Y₃Sc₂Al₃O₁₂ garnet; r²SCAN; crystallographic density D_x: 4.46 g/cm³; energy above the convex hull of competing phases: -14 meV per atom; cohesive energy E_c: 6.97 eV atom⁻¹